According to r2SCAN meta-GGA, Zn4Cd2MgTe7 (R3m) has a mh* (harmonic average over directions) of 0.316 mₑ.